compound; space group; functional; bulk modulus from hydrostatic compression [GPa]
SnSi2O6; C2, no. 5; r2SCAN, under hydrostatic pressure; 32